DFT results

Be/Hf co-substituted wurtzite GaN with cation-site fractions of 25% Be and 25% Hf, stress-free, one quasi-random Ga24Be12Hf12N48 cell, single domain / LDA (remark: not checked against measurements) / C11 277 GPa / C12 143 GPa / C13 125 GPa / C33 258 GPa / C44 87 GPa
I4/mmm Pt2Si(112) with one adsorbed C atom per cell, 137 Å² surface cell / LAK + Boltzmann transport (remark: the same calculation in r2SCAN missed its lab check on pure metals) / diffusivity of surface scattering, 1 - p (0 if perfectly specular) 0.846 / current-direction-averaged slope of film resistivity versus inverse thickness per surface, thick-film limit 25.35 μΩ cm nm / dρ/d(1/t) per surface in the thick-film limit, J ∥ [11-1] 20.99 μΩ cm nm / dρ/d(1/t) per surface in the thick-film limit, J ∥ [1-10] 29.70 μΩ cm nm / effective diffuse-scattering area per defect 6.2 Å² / Δ(ρd) at 1 defect/nm², relative to the clean surface 1.86 μΩ cm nm
Si-O hydrolysis of Si(OH)3-OTi(OH)3(aq) by H2O (Ti silicate cluster), 3 further explicit waters, in pure water, associative path / PBE0-D3(BJ)/SMD//B3LYP-D4 (remark: this method missed its lab check; in ωB97M-V/SMD it lies below a neighboring minimum, so is no barrier from that side; includes the metal's uptake of water; the metal may hold too few waters; forms with a further bridge, which can be much lower, were left out) / ΔG‡(TS1) vs. separated reactants (Si–O formation + H transfer, 25 °C) 59.8 kJ/mol / G(TS2) − G(separated reactants) for the Si–O bond-breaking step at 25 °C 72.0 kJ/mol
gas-phase dissociative electron attachment e⁻ + HfF(NMe2) → HfF + NMe2⁻ / PBE0-D3(BJ)//ωB97X-D3(BJ) (remark: not checked against measurements) / Eth (thermochemical, 0 K) 3.42 eV
gaseous ScO(OH)⁻, doublet, anion of: hydroxooxoscandium / ωB97X-D3(BJ) / zero-point energy 0.398 eV
single gas-phase pair of neutral La and Ta atoms, lowest electronic state found, classical scattering by the repulsive part of the potential, by centre-of-mass energy / scalar-relativistic PBE0 (remark: not checked against measurements) / momentum-transfer cross section at 100 eV 5.57 Å² / momentum-transfer cross section at 300 eV 3.69 Å² / momentum-transfer cross section at 1000 eV 2.14 Å² / momentum-transfer cross section at 3000 eV 1.21 Å²
cyclo[CH2CH2CH2CH2CH2CH]* to cyclo[CH2CH2CH2CH2CHCH]* + H* over Ru/Si-terminated CsCl-type RuSi(110) / harmonic transition-state theory on rev-vdW-DF2 (remark: this method missed its lab check on barriers) / log10(kf/s⁻¹) at 200 °C 5.3 / log10(kf/s⁻¹) at 300 °C 6.8 / log10(kf/s⁻¹) at 400 °C 7.8 / log10 of the reverse rate constant in s⁻¹ at 300 °C, per site at unit coverages 5.5
a-In-Zn-O (cation ratio In:Zn = 1:3), O atom (bonded to 1 In and 3 Zn; 2.70 Å from the defect) at an O vacancy holding two H (charge +2; as one H on metal and a hydroxyl; the missing O was bonded to 3 In and 1 Zn; nearest metals Zn at 2.1 Å, In at 2.1 Å, In at 2.2 Å, In at 2.7 Å and Zn at 2.8 Å) / r2SCAN (remark: not checked against measurements; a learned potential made the glass; without the cell's charged background, about 0.2 eV higher per unit of positive charge; with the core hole its sign may differ) / O 1s XPS binding energy shift (initial-state approximation) referenced to the mean of all O sites in the defect-free film 0.01 eV / ΔEB(O 1s, initial state) with respect to the same site in the defect-free cell -0.01 eV
gaseous Ru(allyl)(cod)⁺, cation of: (allyl)(1,5-cyclooctadiene)ruthenium / ωB97M-V//ωB97X-D3(BJ) / ground-state multiplicity 1
splitting of surface-bound CH2N into surface-bound HCN and one hydrogen adatom on the molybdenum/silicon-terminated (110) face of tetragonal MoSi2 / optB88-vdW//rev-vdW-DF2 (remark: not checked against measurements) / surface reaction energy ΔE, each adsorbate in its own cell 0.31 eV
the aqueous oxidation of the Si-H bond of Si(NH2)3-H (a cluster model of hydrogen-rich nitride or polysilazane) by peracetic acid, 3 further explicit waters, etchant at 1 mol/L, multistep oxidation / ωB97M-V/SMD//B3LYP-D4 (remark: this method missed its lab check) / relative Gibbs energy of the pre-reactive complex (25 °C, separated reactants as zero) 14.5 kJ/mol / free energy ΔG of the reaction intermediate referenced to infinitely separated reactants (adduct, 25 °C) -20.9 kJ/mol / relative Gibbs energy of TS2 at 25 °C (forming H–O, breaking Si–H and O–O, separated reactants = 0) 33.1 kJ/mol / Gibbs free energy change from the separated reactants to the product complex at 25 °C -521.8 kJ/mol
cubic In2O3, substitutional vanadium on the indium site, in its lowest form at each charge / HSE06 (remark: not checked against measurements) / (2+/+) CTL above the VBM 1.53 eV / pressure coefficient of the (+2/+1) transition level relative to the valence band maximum -20 meV/GPa / pressure coefficient of the depth of the (+2/+1) charge transition level below the conduction band edge 57 meV/GPa
AlN (10-10) surface, NH2:Al = 1:1 and H:N = 1:1 in the top layer, NH2 on Al and H on N, reaction N-H* + SiH(NMe2)3 → N-SiH(NMe2)2* + HNMe2 (first ligand exchange), 0.93 nm² cell / ωB97M-V//r2SCAN+rVV10 (remark: not checked against measurements) / E_ads of the unreacted molecule (negative = bound) -0.78 eV / energy change from the separated reactants to the separated products, at the energetically preferred site found -0.54 eV
glassy SiO2 of low density, one HF molecule, at one cell's bottleneck, centred 2.9 Å from the nearest atom of the undisturbed glass, closest contact H to O 2.25 Å / PBE0-D3(BJ) on r2SCAN+rVV10 geometries (remark: not checked against measurements; the glass is a bond-switching model; a lower path may be missing) / permeation barrier (highest point on the lowest-barrier path through the glass, relative to the free gas) -0.18 eV / energy barrier for diffusion along the easiest path through the glass (highest point minus lowest-energy site) 0.21 eV
amorphous InGaZnO4 (cooled at 270 K/ps), O vacancy holding one H (charge 0; as H on metal; the missing O was bonded to 2 In and 2 Zn; nearest metals Zn at 1.7 Å, Zn at 1.7 Å, In at 2.7 Å, Ga at 3.0 Å and In at 3.2 Å) / HSE06 on r2SCAN geometries (remark: not checked against measurements; a learned potential made the glass; the structure isn't a minimum in HSE06; it may ionize in a larger cell; this form is never the stable one in HSE06) / In, Ga and H hyperfine-induced ESR width (SD of the full spectrum about its centre) 636.9 mT / rms width of the whole ESR spectrum from In, Ga and H hyperfine coupling with the dominant nucleus omitted 13.4 mT / fractional spin participation ratio in a supercell of approximately 170 atoms 0.028
gaseous ZnCp, name: (cyclopentadienyl)zinc / binary-encounter-Bethe (BEB) theory on Hartree-Fock orbitals with an ωB97M-V threshold (remark: not checked against measurements) / Maxwellian EII rate coefficient at kT_e = 2 eV 9.5e-16 m³/s / Maxwellian EII rate coefficient at kT_e = 3 eV 5.3e-15 m³/s / Maxwellian EII rate coefficient at kT_e = 5 eV 2.6e-14 m³/s / Maxwellian EII rate coefficient at kT_e = 10 eV 1.1e-13 m³/s
vacuum-separated HfO2 (101) slab containing 8 cation layers and constructed from the monoclinic structure (space group P21/c), bare / r2SCAN+rVV10 (remark: not checked against measurements) / ECoN in cation layer 1 from the surface (mean of both sides) 4.8 / ECoN in cation layer 2 from the surface (mean of both sides) 5.9 / ECoN in cation layer 3 from the surface (mean of both sides) 6.7 / ECoN in cation layer 4 from the surface (mean of both sides) 6.6
NH2/NH-terminated β-Si3N4(0001) (6.0 NH2 nm⁻², 6.0 NH nm⁻²), band of the symmetric N-H stretch of NH2 bonded to Mo (one mode per cell) at the reacting site after the step N-MoF5* + NH3 → N-MoF4(NH2)* + HF (earlier: MoF6 binds at N-H and loses F as HF; one surface proton had also moved), 1.5 nm² cell / rev-vdW-DF2 (remark: such values missed their lab check in r2SCAN+rVV10; the product may have lower forms) / harmonic normal-mode frequency 3392 cm⁻¹
surface reaction Al(CH3)Cl2* → Al(CH3)Cl* + Cl* on the Al-terminated γ-TiAl(110) surface / rev-vdW-DF2 (remark: this method missed its lab check) / activation energy (Ea) relative to the adsorbed reactant state 0.22 eV / TS energy vs. gas-phase reactant -1.50 eV
gas-phase reaction Si(CH3)3(OCH3) + Si(OOH)(OSiH3)3 → Si(CH3)3(OOSi(OSiH3)3) + CH3OH, second reactant: a molecular model of a hydroperoxide; surface modeled: silica / PW6B95-D3(BJ)//ωB97X-D3(BJ) (remark: not checked against measurements) / ΔH of reaction at 298 K -13.6 kJ/mol
monoclinic HfO4Zr in P21, #4, interstitial fluorine (F_i), an ordered alloy / r2SCAN / Q_Bader(F), q = -1 -0.80 e
bare (100) surface of MgO, etch step CHF3(g) → CHF2 (on 1 Mg and 1 O) + F (on 1 Mg) (CHF3 breaking its C-F bond), 1.41 nm² cell / HSE06-D3(BJ)//r2SCAN+rVV10 / calculated energy gap Eg of the thin slab with its surface states prior to the reaction 4.87 eV / energy of the highest occupied state of the initial slab, referenced to vacuum -6.11 eV / vacuum-aligned LUMO level of the starting slab -1.24 eV / calculated electronic gap of the thin slab model at the TS geometry, counting surface states 4.41 eV / calculated electronic gap of the thin slab model with surface-bound products, counting surface states 4.86 eV
the reaction CH3NH2* → CH3* + NH2* on Al-terminated RuAl(100) / rev-vdW-DF2 (remark: not checked against measurements; the program warned about an electronic state) / surface reaction energy ΔE, each adsorbate in its own cell -0.91 eV
amorphous phase of In-Ga-Zn-O with 4:2:3 cation stoichiometry, In atom (bonded to 5 O; to 6 O without the defect; 2.49 Å from the defect) at an O vacancy holding two H (charge 0; as two H on metals; the missing O was bonded to 3 In and 1 Zn; nearest metals Zn at 2.1 Å, In at 2.2 Å, In at 2.3 Å, In at 2.5 Å and Zn at 3.1 Å) / r2SCAN (remark: not checked against measurements; a learned potential made the glass; with the core hole its sign may differ) / In 1s XPS binding energy shift (initial-state approximation) referenced to the mean of all In sites in the defect-free film 0.28 eV / ΔEB(In 1s, initial state) with respect to the same site in the defect-free cell 0.60 eV
reaction Rh(C2H4)2(Cp)* + O* → Rh(cyclo[CCHCHCHCH])(C2H4)2* + OH* on Rh(111) precovered with 10.2 O per nm², 1.57 nm² cell / rev-vdW-DF2 (remark: this method missed its lab check on clean surfaces' barriers; includes a transfer of charge that depends on the cell, and is probably overstated) / ETS − EIS, with the reactants adsorbed separately as the initial state 1.14 eV
the gas-phase dissociative ionization e⁻ + TiCp(OH) → TiCp + OH⁺ + 2 e⁻ / PBE0-D3(BJ)//ωB97X-D3(BJ) (remark: not checked against measurements; a ground state's spin is unsure) / Eth (thermochemical, 0 K) 18.31 eV
O vacancy near the interface of monoclinic HfO2(001) on amorphous SiO2, 3.4 Å into the monoclinic HfO2 from interface 1, at a site bonded to 3 Hf / HSE06 (remark: one site in one model; this method missed its lab check) / effective correlation energy U_eff at charge state -1 -0.26 eV
the gas-phase dissociation ZnH(OMe)⁺ → Zn(OMe)⁺ + H / ωB97M-V//ωB97X-D3(BJ) (remark: not checked against measurements) / dissociation energy at 0 K 2.59 eV
H3PO4-promoted aqueous hydrolysis of the Si–O bond in the borosilicate glass model cluster SiF3–OB(OH)2, 3 further explicit waters, etchant at 1 mol/L, associative path / ωB97M-V/SMD//B3LYP-D4 (remark: this method missed its lab check) / electronic energy of the adduct (third intermediate) referenced to the infinitely separated reactants -34.1 kJ/mol / electronic energy of TS4 (Si–O bond cleavage) relative to the separated reactants -31.1 kJ/mol / electronic energy change from the isolated reactants to the product complex -50.5 kJ/mol
amorphous MoO3 slab with a surface OH density of 4.1 per nm², modeling the native oxide on molybdenum, reaction O-H* + MoCl5 → O-MoCl4* + HCl at a full inhibitor layer of ethanol (bound by EtOH + OH* → C2H5O* + H2O; 3.4 per nm²), less one molecule per cell,, 1.46 nm² cell / HSE06-D3(BJ)//r2SCAN+rVV10 (remark: not checked against measurements; one patch of a glass that a learned potential made; the separated products may be too high) / reaction energy from the separated reactants to the separated products -0.99 eV
an O vacancy with added 2 F near the interface of amorphous Al2O3 on amorphous InGaZn4O7, 0.2 Å into the amorphous Al2O3 from interface 1 / r2SCAN (remark: one site in one model; shallow levels aren't counted) / only stable charge state within the gap of amorphous InGaZn4O7 0.00 e
amorphous phase of In-Ga-Zn-O with 5:1:6 cation stoichiometry, In atom (bonded to 6 O; 2.72 Å from the defect) at an O vacancy (charge 0; the missing O was bonded to 2 In and 2 Zn; nearest metals In at 1.4 Å, Zn at 2.2 Å, Zn at 2.6 Å, Zn at 2.6 Å and In at 2.7 Å) / LAK on r2SCAN geometries (remark: such values missed their lab check, which had only other elements; a learned potential made the glass) / C_Q(¹¹⁵In) 219 MHz